Simulation summary

1. TiNbMo₂O₆ [R3, no. 146]: CHGNet 0.3.0 (machine-learned potential) (remark: doubtful: it relaxed to a cell whose proportions differ from the given one's by over 8%) bulk modulus B 146 GPa
2. ZnTl₂ [I4/mcm, no. 140]: r2SCAN (remark: doubtful: it relaxed to a cell whose proportions differ from the given one's by over 8%) bulk modulus B 35 GPa
3. Al₃Co₂ [P3̄m1, no. 164]: optB88-vdW bulk modulus B 140 GPa
4. SrAgZnAl₂ [Imm2, no. 44]: PET-MAD-S 1.6 (machine-learned potential) bulk modulus B 55 GPa
5. NbV₂RuN₄ [P3m1, no. 156]: PET-MAD-S 1.6 (machine-learned potential) bulk modulus B 302 GPa
6. Ag₄Si [Im3̄m, no. 229]: PET-MAD-S 1.6 (machine-learned potential) bulk modulus B 73 GPa
7. Ta₂V₂WCr [P4mm, no. 99]: PET-OMat-S (machine-learned potential) bulk modulus B 202 GPa
8. Mg₃MoW₂Rh₆ [Cmmm, no. 65]: PBEsol bulk modulus B 177 GPa
9. CsBaF₃ [R3c, no. 161]: PBE0+SOC bulk modulus B 30 GPa
10. Na4BaBi2 [R-3m]: SG4 bulk modulus B 21 GPa
11. Y₃CuZn₂Al₃ [P6̄2m, no. 189]: PET-OMAD-S (machine-learned potential) bulk modulus B 74 GPa
12. NaCuS [P6₃/mmc, no. 194]: HSE03 bulk modulus B 48 GPa